Simulation summary

B on Si's site next to C on Si's site in alpha-quartz SiO2 [P3221] (charge 0, C1 symmetry, local vibrational mode: the 4th highest of 6) was studied in r²SCAN (remark: its lab check passed, but had no case like this; may lie within the host's longitudinal optical band), where its harmonic vibrational frequency shift on substituting ¹³C for the defect's ¹²C equals -21.4 1/cm.